CdAlBiSe [R3m] / PBEsol / elastic modulus C44: 16.18 GPa / VRH Poisson's ratio: 0.319 / longitudinal sound velocity vl (polycrystalline): 3.469 km s⁻¹ / transverse acoustic velocity vT in polycrystalline form: 1.788 km s⁻¹ / elastic Debye temperature θD: 191.9 K
Sc₂TiZn [P4/mmm] / MACE-MPA-0 (machine-learned potential) / elastic modulus C44: 63.56 GPa / VRH Poisson's ratio: 0.274 / longitudinal sound velocity vl (polycrystalline): 5.449 km s⁻¹ / transverse acoustic velocity vT in polycrystalline form: 3.040 km s⁻¹ / elastic Debye temperature θD: 373.9 K
TiVBr6 [P-31m] / PET-OMat-S+D3(BJ) (machine-learned potential) / elastic modulus C44: 3.26 GPa / maximum phonon frequency at Γ (simulation cell): 282.2 cm⁻¹ / VRH Poisson's ratio: 0.284
KLuPo₂ [P6₃/mmc] / PET-MAD-S 1.6 (machine-learned potential) / elastic modulus C44: 16.86 GPa / VRH Poisson's ratio: 0.228 / longitudinal sound velocity vl (polycrystalline): 2.791 km s⁻¹ / transverse acoustic velocity vT in polycrystalline form: 1.657 km s⁻¹ / elastic Debye temperature θD: 164.8 K
GeBiTe₃ [R-3] / PBEsol+D3(BJ) / elastic modulus C44: 32.07 GPa / VRH Poisson's ratio: 0.269
VNbC₂ [I4₁/amd] / PET-OMat-S (machine-learned potential) / elastic modulus C44: 148.1 GPa / VRH Poisson's ratio: 0.250 / longitudinal sound velocity vl (polycrystalline): 8.736 km s⁻¹ / transverse acoustic velocity vT in polycrystalline form: 5.041 km s⁻¹ / elastic Debye temperature θD: 765.1 K
Al4PAs3 [P3m1] / GFN1-xTB (tight binding) / elastic modulus C44: 24.08 GPa / VRH Poisson's ratio: 0.307 / empirically estimated Vickers hardness: 4.546 GPa / longitudinal sound velocity vl (polycrystalline): 5.551 km s⁻¹ / transverse acoustic velocity vT in polycrystalline form: 2.931 km s⁻¹ / elastic Debye temperature θD: 350.6 K
SrMgPt₂Si₂ [P-3m1] / PET-OMAD-S (machine-learned potential) / elastic modulus C44: 35.75 GPa / VRH Poisson's ratio: 0.287 / longitudinal sound velocity vl (polycrystalline): 4.334 km s⁻¹ / transverse acoustic velocity vT in polycrystalline form: 2.369 km s⁻¹ / elastic Debye temperature θD: 295.7 K
ScRhCuMg [F-43m] / HSE06 / elastic modulus C44: 46.80 GPa / VRH Poisson's ratio: 0.356 / longitudinal sound velocity vl (polycrystalline): 4.971 km s⁻¹ / transverse acoustic velocity vT in polycrystalline form: 2.350 km s⁻¹ / elastic Debye temperature θD: 312.1 K
Ag2HgSnS4 [I-42m] / PET-OMat-S (machine-learned potential) / elastic modulus C44: 22.06 GPa / maximum phonon frequency at Γ (simulation cell): 308.8 cm⁻¹ / VRH Poisson's ratio: 0.361 / longitudinal sound velocity vl (polycrystalline): 3.609 km s⁻¹ / transverse acoustic velocity vT in polycrystalline form: 1.685 km s⁻¹ / elastic Debye temperature θD: 192.2 K
TaAlC2 [P4/mmm] / SevenNet-0 (machine-learned potential) / elastic modulus C44: 122.5 GPa / VRH Poisson's ratio: 0.248 / longitudinal sound velocity vl (polycrystalline): 6.654 km s⁻¹ / transverse acoustic velocity vT in polycrystalline form: 3.849 km s⁻¹ / elastic Debye temperature θD: 577.2 K
CuGaAl [F-43m] / PBEsol / elastic modulus C44: 58.64 GPa / directionally averaged bare plasma frequency: 8.300 eV / orientationally averaged ρλ figure of merit: 9.036 10⁻¹⁶ Ω m² / VRH Poisson's ratio: 0.296 / longitudinal sound velocity vl (polycrystalline): 5.353 km s⁻¹ / transverse acoustic velocity vT in polycrystalline form: 2.883 km s⁻¹